First-principles data

According to DFT-r2SCAN, Zr3Ni4Bi2Sb2 [I-42m] has a Froehlich coupling parameter of the electron polaron of 0.155, an electron-polaron binding energy E_b of 4.6 meV, an electron polaron effective mass of 0.63 m₀, an α_h of 0.167, a binding energy E_pol of a hole polaron of 5.0 meV and a hole-polaron mass m_pol of 0.62 m₀.